First-principles data

compound & system & theory & remark & result \\
\hline
amorphous InGaZnO4 of low density (5.53 g/cm³) & nearest metal to an H on metal at an O vacancy holding one H (charge -1; with two electrons trapped on metals) & r2SCAN & such values missed their lab check; a learned potential made the glass; some sites may ionize in a larger cell; some sites aren't minima in HSE06; some sites include a lasting rearrangement of the glass; most sites are probably less stable than at charge +1 & size of the quadrupole coupling C_Q of ⁷¹Ga (mean over 15 sites where that is Ga) 20.9 MHz; size of the quadrupole coupling C_Q of ⁷¹Ga (lowest of 15 sites where that is Ga) 11.0 MHz; size of the quadrupole coupling C_Q of ⁷¹Ga (highest of 15 sites where that is Ga) 33.7 MHz; scatter (1σ) of the size of the quadrupole coupling C_Q of ⁷¹Ga (over 15 sites where that is Ga) 6.9 MHz \\
Ga-Zn-O in the amorphous phase (Ga:Zn at. ratio 2:1) & nearest metal to an H on metal at an O vacancy holding one H (charge +1) & r2SCAN & such values missed their lab check; a learned potential made the glass; some sites include a lasting rearrangement of the glass & size of the quadrupole coupling C_Q of ⁷¹Ga (mean over 23 sites where that is Ga) 18.6 MHz; size of the quadrupole coupling C_Q of ⁷¹Ga (lowest of 23 sites where that is Ga) 8.4 MHz; size of the quadrupole coupling C_Q of ⁷¹Ga (highest of 23 sites where that is Ga) 28.7 MHz; scatter (1σ) of the size of the quadrupole coupling C_Q of ⁷¹Ga (over 23 sites where that is Ga) 6.2 MHz; size of the quadrupole coupling C_Q of ⁷¹Ga (mean over the 18 sites where it's bonded to 3 O and 1 H) 19.4 MHz; size of the quadrupole coupling C_Q of ⁷¹Ga (mean over the 5 sites where it's bonded to 4 O and 1 H) 15.7 MHz \\